DFT results

## RhPtB (Pmn21)
r2SCAN results
single-crystal elastic constant C11: 336 GPa
single-crystal elastic constant C12: 208 GPa
single-crystal elastic constant C13: 193 GPa
single-crystal elastic constant C22: 324 GPa
single-crystal elastic constant C23: 233 GPa
single-crystal elastic constant C33: 341 GPa